DFT results

r²SCAN with semicore states gives an O atom (bonded to 1 In and 2 Ga at 1.87 to 2.14 Å) in amorphous InGaO_x (In/Ga = 1/2) (defect-free, melt-quenched sample 8) (remark: such values missed their lab check; a learned potential made the glass) a quadrupole coupling C_Q of ¹⁷O of 2.86 MHz.
HSE06 on r²SCAN geometries predicts that an O atom (bonded to 2 In and 1 Ga; 3.01 Å from the defect) at interstitial H (charge +1; as a hydroxyl; nearest metals Ga at 2.4 Å, In at 2.6 Å, In at 2.7 Å, In at 3.4 Å and In at 3.6 Å) in amorphous InGaO_x (In/Ga = 3/1) (remark: such values missed their lab check; a learned potential made the glass) has a quadrupole coupling C_Q of ¹⁷O of 6.28 MHz.